DFT results

| Compound | Theory | Remark | Activation barrier from the separately adsorbed reactants [eV] |
|---|---|---|---|
| reaction Mo(Cp)* + H* → Mo* + CpH* on Mo(321) | optB88-vdW//rev-vdW-DF2 | the same calculation in rev-vdW-DF2 missed its lab check; the saddle is only one stage's, and another may be higher; DFT didn't follow the whole path | 1.60 |